Q: What does optB88-vdW//rev-vdW-DF2 give for atomic H on O-precovered Mo(110) (11.4 O/nm²) (1.75 nm² of surface per periodic cell) (remark: the same calculation in rev-vdW-DF2 missed its lab check on clean surfaces; the layer has a lower arrangement that the search missed; the clean surface's cell may differ in width)?
A: The adsorption energy penalty vs. the clean surface (positive = weaker binding) is 0.28 eV.

Task: estimate the PBEsol on HSE06 geometries result for Ga on N's site in wurtzite GaN (P63mc) (charge +2, spin 1, about C3v symmetry, nucleus: N with 4 Ga at 1.89 to 2.00 Å, 3.15 Å from the atom with the most spin, mean of 3 alike).
Answer: a_iso(¹⁴N) 1.39 MHz, ¹⁴N anisotropic hyperfine constant b (A∥ = a + 2b) 0.30 MHz, ¹⁴N nuclear quadrupole coupling constant -0.63 MHz and Voronoi spin population of the atom 0.014 electrons

Q: What does ωB97M-V/C-PCM//B3LYP-D4 give for the aqueous reaction H2O + H8O6Si4 (SMILES O[Si]1(O)O[SiH2]O[SiH2]O[SiH2]O1) → Si(OH)3(OSiH2OSiH2OSiH2OH) (in pure water, 1 M undissociated molecules, continuum solvation only) (remark: checked against only a few measurements)?
A: The ΔG_rxn at 25 °C is 27.3 kJ/mol.

Q: What does transition-state theory on RPBE//r2SCAN+rVV10 give for the reaction SiH2Cl2(g) → SiHCl2* + H* (dissociative adsorption) at the two atoms of one dimer (bare Si and bare Si) on otherwise H-covered Si(001)-2×1 (2.36 nm² cell) (remark: r2SCAN+rVV10 missed its lab check on barriers)?
A: The log10 r (r in s⁻¹ per free site), from the gas phase at 1 Torr and 400 °C is -2.1, the log10 r (r in s⁻¹ per free site), from the gas phase at 1 Torr and 600 °C is -1.2, the log10 r (r in s⁻¹ per free site), from the gas phase at 1 Torr and 800 °C is -0.7 and the log10 r (r in s⁻¹ per free site), from the gas phase at 1 Torr and 1000 °C is -0.3.

Q: What does r2SCAN ΔSCF on r2SCAN+rVV10 geometries give for an O atom (in CO; bonded to C) of reacted Mo(CO)6 (split into C5MoO5 (on W) and CO (on W)) on bare W(110) (coverage 0.88 per nm²) (remark: not checked against measurements; other products may be lower)?
A: The O 1s XPS chemical shift (work function of the adsorbate-free surface added) from O bound to C in gas-phase molybdenum hexacarbonyl is -3.90 eV, the initial-state part of the O 1s shift (relative to O bonded to C in gaseous hexacarbonylmolybdenum, after adding the adsorbate-free surface's work function) is -0.92 eV and the final-state (screening) part of the O 1s shift (relative to O bonded to C in gaseous hexacarbonylmolybdenum, after adding the adsorbate-free surface's work function) is -2.98 eV.

Task: estimate the scalar-relativistic PBE0 result for the isolated neutral N–Cs diatomic system (lowest-energy state found, with respect to the isolated atoms) (remark: not checked against measurements).
Answer: interatomic potential energy U(r) at r = 1.1 Å 41.81 eV, interatomic potential energy U(r) at r = 1.2 Å 24.91 eV, interatomic potential energy U(r) at r = 1.3 Å 14.58 eV, interatomic potential energy U(r) at r = 1.4 Å 8.359 eV, interatomic potential energy U(r) at r = 1.5 Å 4.663 eV and interatomic potential energy U(r) at r = 1.6 Å 2.510 eV

Q: What does r2SCAN+rVV10 give for an inhibitor layer of hexafluoroacetylacetone (enol) (bound by Hhfac → C5HO2F6* + ½ H2) on clean (111) facet of Cu (surface cell area 1.48 nm², 0.7 molecules nm⁻²)?
A: The van der Waals surface coverage is 0.26, the largest gap diameter is 9.5 angstrom and the mean molecular height above the surface, measured to the topmost atom is 5.0 angstrom.

Task: estimate the LDA result for TiO2 in the rutile structure with Al on 2 of the Ti sites and 1 O site left vacant in 16 formula units (lowest-energy configuration found, (100) film coherently strained to RuO2, space group P1) (remark: not checked against measurements; the rutile cell can't hold a distortion that may lower it).
Answer: calculated band-gap energy 2.02 eV

Task: estimate the binary-encounter-Bethe (BEB) theory on Hartree-Fock orbitals with an ωB97M-V threshold result for gaseous VCl2 (name: vanadium dichloride) (remark: not checked against measurements; Hartree-Fock's electronic state may differ from DFT's).
Answer: total ionisation cross section σ_ion for 70 eV electrons 9.54 Å², total ionisation cross section σ_ion for 100 eV electrons 9.25 Å², total ionisation cross section σ_ion for 200 eV electrons 7.37 Å², total ionisation cross section σ_ion for 500 eV electrons 4.36 Å² and total ionisation cross section σ_ion for 1000 eV electrons 2.66 Å²

Q: What does PBEsol give for polar orthorhombic (Pca21) Hf0.75Zr0.25O2 with Sr on 6.25% of the cation sites and compensating vacancies on 3.12% of the O sites (stress-free, one quasi-random Hf23Zr7Sr2O62 cell, single domain, axis 1 the long one and 3 along the polarization as counted from fluorite) (remark: not checked against measurements)?
A: The e33 piezoelectric coefficient is -1.34 C/m2, the e31 piezoelectric coefficient is -1.21 C/m2, the e32 piezoelectric coefficient is -1.63 C/m2, the e15 piezoelectric coefficient is -0.25 C/m2 and the e24 piezoelectric coefficient is 0.54 C/m2.

Task: estimate the DD-RSH-CAM result for Sc_Si in 4H-silicon carbide (Wyckoff 2a site, 4-fold coordinated by C, mean neighbour distance 1.88 Å) (remark: less sure for a partly filled d or f shell; a lower state may be missing; this method missed its lab check).
Answer: charge-state transition level (+/0) referenced to the VBM 0.16 eV, charge-state transition level (+/0) under the CBM 3.17 eV, charge-state transition level (0/−) referenced to the VBM 0.61 eV and charge-state transition level (0/−) under the CBM 2.73 eV
When SiC (6H, P63mc) is measured, the defect level above the valence band is 0.24 eV (for Sc, acceptor, thermal ionisation). When SiC (phase not stated) is measured, the defect level above the valence band is 0.5 eV (for Sc, acceptor, thermal activation energy at low concentration).

Task: estimate the HSE06+D3(BJ) result for an O dangling bond (backed by one Al) near the interface of amorphous Al2O3 on monolayer MoS2 (at a depth of 0.3 Å in amorphous Al2O3 from interface 2) (remark: one site in one model; shallow levels aren't counted; a nearby site is lower; a lower state of another sort isn't counted; includes a wider rearrangement of the stack).
Answer: energetically favoured charge state with the Fermi level at the valence-band maximum of single-layer MoS2 1 e and q_stable (E_F = E_CBM of monolayer MoS2) -1 e